DFT (PBEsol) gives silver tin germanide (Ag8SnGe3) (P1, #1) an avg. distance from Ge to its 12 NNs of 2.918 Å.